Computed values

Q: What does CCSD(T) with measured sublimation enthalpies and rev-vdW-DF2's formation energy of the solid give for the reaction Ru(EtCp)2(g) + 1/2 Si2H6(g) → RuSi(s) + 2 cyclo[C(CHCH3)CHCHCHCH](g) + 5/2 H2(g)?
A: The reaction enthalpy ΔH at T = 298 K is 1.21 eV.

Q: What does r²SCAN+rVV10 with HSE06 band edges give for Znᵢ in ordered In₀.₇₅Al₀.₂₅As [No. 215] (ordered alloy, chemical potentials referenced to the elemental phases) (remark: a lower state may be missing; not checked against measurements)?
A: The defect formation energy at mid-gap is 1.06 eV and the equilibrium charge state for a mid-gap Fermi level is 2 e.

Task: estimate the HSE06 (relaxed in HSE06) result for O interstitial in an amorphous Ga-Zn mixed oxide (Ga:Zn = 1:5 by moles of metal) (at a site where it relaxes in charge state 0 to a peroxide ion, with O–Zn bonds of 2.03 and 2.04 Å on one O and 1.90 and 2.16 Å on the other) (remark: a learned potential made the glass; not checked against measurements, and a related check on crystals missed; one site in one model).
Answer: (-1/0) thermodynamic transition level below the conduction band edge 1.33 eV, (-2/-1) thermodynamic transition level below the conduction band edge 1.45 eV, (-2/0) thermodynamic transition level above the valence band edge 1.18 eV, (-1/0) thermodynamic transition level above the valence band edge 1.24 eV and (-2/-1) thermodynamic transition level above the valence band edge 1.11 eV

Task: estimate the harmonic transition-state theory on rev-vdW-DF2 result for Si₂(a) → 2 Si(a) over Ru(0001) (remark: this method missed its lab check on barriers; an adsorbate's atoms are at most weakly bonded to each other).
Answer: log10(kf/s⁻¹) at 200 °C 10.1, log10(kf/s⁻¹) at 300 °C 10.5 and log10(kf/s⁻¹) at 400 °C 10.8

Q: What does rev-vdW-DF2 give for CdCl2-type nickel diiodide [No. 166] (remark: open d shells are described poorly without a U)?
A: The closest I-Ni contact is 2.727 Å.

Q: What does PBEsol give for the band of the Si-N stretch of NH2 bonded to Si (mixed with the motion of the slab's own bonds; rock of NH2 bonded to Si; one mode per cell) at the reacting site after the step N-MoF5* + N2H4 → N-MoF4(NHNH2)* + HF (earlier: MoF6 binds at N-H and loses F as HF; one surface proton had also moved) on β-Si₃N₄(0001) with NH₂ and NH coverages of 6.0 and 6.0 nm⁻² (supercell cross-section 1.5 nm²) (remark: not checked against measurements; the product may have lower forms)?
A: The out-of-plane IR intensity per cell is 5.9 km/mol.

Task: estimate the LAK on r²SCAN geometries result for a Zn atom (bonded to 4 O; 3.76 Å from the defect) at an O vacancy holding one H (charge +1; as H on metal; the missing O was bonded to 3 In and 1 Zn; nearest metals Zn at 2.0 Å, In at 2.1 Å, In at 2.2 Å, In at 2.7 Å and Zn at 2.8 Å) in amorphous In-Zn oxide (In:Zn = 1:3) (remark: such values missed their lab check; a learned potential made the glass).
Answer: ⁶⁷Zn C_Q 9.8 MHz

Task: estimate the B2GP-PLYP-D3(BJ)//ωB97X-D3(BJ) result for the gas-phase dissociative ionization e⁻ + Rh(hfac)(C2H4)2 → Rh(hfac)(C2H4) + C2H4⁺ + 2 e⁻ (hfac: hexafluoroacetylacetonato) (remark: not checked against measurements).
Answer: thermodynamic threshold (T = 0 K) 12.29 eV